DFT results

Calculations on GeSiO₄ (P2₁) with GW (G0W0 from PBE) yield a computed smallest direct gap of 7.299 eV.